Computed values

Formula  Space group  Theory  Remark  Excess enthalpy over a mechanical mixture of C2/m MgAgSe2O6 and C2/m MgAgS2O6 [meV per atom]
monoclinic MgAgSeSO6  No. 8  PBEsol  doubtful: the cell and its end members may not have kept one structure  33.88